Calculated properties

Compound; Case; Method; Remark; Permeation barrier (highest point on the lowest-barrier path through the glass, relative to the free gas) [eV]; Percolation barrier for diffusion through the glass, measured from the deepest site [eV]
porous organosilicate glass (SiCOH) with two methyl groups to three Si (modelled as Si27C18O45H54); one Kr atom, at one cell's bottleneck, centred 2.56 Å from the nearest atom of the undisturbed glass, closest contact Kr to H 2.92 Å; PBE0-D3(BJ) on r2SCAN+rVV10 geometries; "not checked against measurements; the glass is a bond-switching model"; -0.10; 0.15